Simulation summary

Compound; Case; Functional; Remark; ΔE, separated reactants → separated products [eV]
amorphous HfO2 with 6.7 OH per nm²; "reaction O-H* + Hf(NO3)4 → O-Hf(NO3)3* + HNO3 at a full inhibitor layer of aniline (bound by aniline + OH* → C6H6N* + H2O; 4.2 per nm²), 1.19 nm² cell"; r2SCAN+rVV10; "not checked against measurements; a surface atom is drawn up, over an unknown barrier; one patch of a glass that a learned potential made"; 2.21